LaYGeI2 in R3m, #160 by LDA (remark: doubtful: it includes the strain energy of another functional's geometry) -> formation energy from the elements -1.47 eV per atom